Computed values

At the r2SCAN+U level, FrCoS2O8 (P-1) shows a mean Bader charge on francium atoms of 0.95 e, a mean Bader charge on cobalt atoms of 1.90 e, a mean Bader charge on sulfur atoms of 4.10 e and a mean Bader charge on oxygen atoms of -1.38 e.
At the r²SCAN level, GaIrNb2 (Pmmm) shows a mean Bader charge on niobium atoms of 0.90 e, a mean Bader charge on iridium atoms of -1.44 e and a mean Bader charge on gallium atoms of -0.35 e.
According to r²SCAN, CoMnB2 (Pmn2_1) has a mean Bader charge on manganese atoms of 0.75 e, a mean Bader charge on cobalt atoms of 0.22 e and a mean Bader charge on boron atoms of -0.48 e.
At the r²SCAN level, In6AgLa (Cmmm) shows a mean Bader charge on lanthanum atoms of 1.25 e, a mean Bader charge on silver atoms of -0.41 e and a mean Bader charge on indium atoms of -0.14 e.
According to r2SCAN+rVV10, C10H8N6 (P2_1/c) has a mean Bader charge on carbon atoms of 0.66 e, a mean Bader charge on hydrogen atoms of 0.13 e and a mean Bader charge on nitrogen atoms of -1.28 e.
At the r²SCAN level, CuScSnSe3 (Pnma) shows a mean Bader charge on copper atoms of 0.39 e, a mean Bader charge on scandium atoms of 1.77 e, a mean Bader charge on tin atoms of 0.95 e and a mean Bader charge on selenium atoms of -1.04 e.
According to r2SCAN+rVV10, SbAt3Br2Cl6 (P-1) has a mean Bader charge on antimony atoms of 2.33 e, a mean Bader charge on astatine atoms of 0.45 e, a mean Bader charge on bromine atoms of -0.29 e and a mean Bader charge on chlorine atoms of -0.51 e.
According to r²SCAN, Ir3Co (Pm-3m) has a mean Bader charge on cobalt atoms of 0.63 e and a mean Bader charge on iridium atoms of -0.21 e.
At the r²SCAN level, Sn3MgSc (Pbcm) shows a mean Bader charge on scandium atoms of 1.42 e, a mean Bader charge on magnesium atoms of 1.49 e and a mean Bader charge on tin atoms of -0.97 e.
At the r²SCAN level, Cu2CdGeSe4 (copper cadmium germanium selenide) (Pc) shows a mean Bader charge on copper atoms of 0.43 e, a mean Bader charge on cadmium atoms of 0.80 e, a mean Bader charge on germanium atoms of 0.97 e and a mean Bader charge on selenium atoms of -0.66 e.
According to r2SCAN+U, LaNp4O12 (P-1) has a mean Bader charge on lanthanum atoms of 2.19 e, a mean Bader charge on neptunium atoms of 2.78 e and a mean Bader charge on oxygen atoms of -1.11 e.
At the r²SCAN level, SnIn3Sc4 (Pmma) shows a mean Bader charge on scandium atoms of 1.21 e, a mean Bader charge on indium atoms of -1.16 e and a mean Bader charge on tin atoms of -1.35 e.
According to r²SCAN, Os2CeLaP2O2 (P4mm) has a mean Bader charge on lanthanum atoms of 2.00 e, a mean Bader charge on cerium atoms of 2.07 e, a mean Bader charge on osmium atoms of -0.27 e, a mean Bader charge on phosphorus atoms of -0.44 e and a mean Bader charge on oxygen atoms of -1.32 e.
According to r²SCAN, ordered Zr0.5Ti0.5Al2 (F-43m) has a mean Bader charge on zirconium atoms of 0.94 e, a mean Bader charge on titanium atoms of 0.90 e and a mean Bader charge on aluminum atoms of -0.46 e.
According to r²SCAN, wurtzite lanthanum nitride has a mean Bader charge on lanthanum atoms of 1.80 e and a mean Bader charge on nitrogen atoms of -1.80 e.
According to r²SCAN, SnZn6Ca2 (P-3m1) has a mean Bader charge on calcium atoms of 1.36 e, a mean Bader charge on zinc atoms of -0.31 e and a mean Bader charge on tin atoms of -0.84 e.
At the r²SCAN level, Ga2Zn2Cu2Sc (C2/m) shows a mean Bader charge on scandium atoms of 1.51 e, a mean Bader charge on copper atoms of -0.24 e, a mean Bader charge on zinc atoms of 0.00 e and a mean Bader charge on gallium atoms of -0.51 e.
According to r²SCAN, Sn2Au7Ge2 (C2/m) has a mean Bader charge on gold atoms of -0.35 e, a mean Bader charge on tin atoms of 0.82 e and a mean Bader charge on germanium atoms of 0.42 e.
At the r²SCAN level, Sn2BaF11 (Cmmm) shows a mean Bader charge on barium atoms of 1.81 e, a mean Bader charge on tin atoms of 2.86 e and a mean Bader charge on fluorine atoms of -0.68 e.
According to r²SCAN, Sc4AsP2 (Cmcm) has a mean Bader charge on scandium atoms of 1.52 e, a mean Bader charge on arsenic atoms of -1.95 e and a mean Bader charge on phosphorus atoms of -2.06 e.
At the r²SCAN level, Ga2Pt2CaSr (P-3m1) shows a mean Bader charge on strontium atoms of 1.41 e, a mean Bader charge on calcium atoms of 1.41 e, a mean Bader charge on platinum atoms of -1.55 e and a mean Bader charge on gallium atoms of 0.14 e.
At the r2SCAN+U level, Fe2YBa3O8 (P-3m1) shows a mean Bader charge on barium atoms of 1.59 e, a mean Bader charge on yttrium atoms of 2.19 e, a mean Bader charge on iron atoms of 1.77 e and a mean Bader charge on oxygen atoms of -1.31 e.
According to r²SCAN, Cu5Ni6As (Immm) has a mean Bader charge on nickel atoms of -0.01 e, a mean Bader charge on copper atoms of 0.05 e and a mean Bader charge on arsenic atoms of -0.15 e.
According to r2SCAN+rVV10, Gd2H2Br3Cl (P3m1) has a mean Bader charge on gadolinium atoms of 1.93 e, a mean Bader charge on hydrogen atoms of -0.60 e, a mean Bader charge on bromine atoms of -0.65 e and a mean Bader charge on chlorine atoms of -0.71 e.
According to r2SCAN+rVV10, ordered Ba0.75Sr0.25Br2 (I4/mmm) has a mean Bader charge on barium atoms of 1.58 e, a mean Bader charge on strontium atoms of 1.63 e and a mean Bader charge on bromine atoms of -0.80 e.
According to r2SCAN+rVV10, YbO2H2Cl (P2_1/m) has a mean Bader charge on ytterbium atoms of 2.21 e, a mean Bader charge on oxygen atoms of -1.32 e, a mean Bader charge on hydrogen atoms of 0.59 e and a mean Bader charge on chlorine atoms of -0.77 e.
At the r²SCAN level, Ga2Cu4Sr3 (C2/m) shows a mean Bader charge on strontium atoms of 1.28 e, a mean Bader charge on copper atoms of -0.64 e and a mean Bader charge on gallium atoms of -0.64 e.
According to r2SCAN+U, Li2YUF8 (I-4) has a mean Bader charge on lithium atoms of 0.92 e, a mean Bader charge on yttrium atoms of 2.41 e, a mean Bader charge on uranium atoms of 2.40 e and a mean Bader charge on fluorine atoms of -0.83 e.
According to r²SCAN, NaLi3U2Se6 (C2/m) has a mean Bader charge on sodium atoms of 0.85 e, a mean Bader charge on lithium atoms of 0.91 e, a mean Bader charge on uranium atoms of 1.96 e and a mean Bader charge on selenium atoms of -1.25 e.
According to r²SCAN, NiTeS (Pmn2_1) has a mean Bader charge on nickel atoms of 0.52 e, a mean Bader charge on tellurium atoms of 0.18 e and a mean Bader charge on sulfur atoms of -0.70 e.
According to r2SCAN+rVV10, PuLa2Sr3Te6 (C2/m) has a mean Bader charge on strontium atoms of 1.42 e, a mean Bader charge on lanthanum atoms of 1.58 e, a mean Bader charge on plutonium atoms of 1.37 e and a mean Bader charge on tellurium atoms of -1.46 e.
According to r2SCAN+rVV10, CdLiFrS2 (I-4m2) has a mean Bader charge on francium atoms of 0.82 e, a mean Bader charge on lithium atoms of 0.88 e, a mean Bader charge on cadmium atoms of 0.79 e and a mean Bader charge on sulfur atoms of -1.25 e.